* a-InGaZnO$_{4}$ (cooling rate 270 K/ps), O atom (bonded to 1 In, 2 Ga and 1 Zn; to 1 In, 1 Ga and 1 Zn without the defect; 2.75 Å from the defect) at an O vacancy holding two H (charge +2; as one H on metal and a hydroxyl; the missing O was bonded to 1 In, 1 Ga and 2 Zn; nearest metals Ga at 1.8 Å, Zn at 2.1 Å, In at 2.3 Å, Zn at 2.5 Å and Zn at 3.3 Å): HSE06 on r2SCAN geometries (remark: such values missed their lab check; a learned potential made the glass) electric quadrupole coupling constant C_Q of the O-17 nucleus 3.29 MHz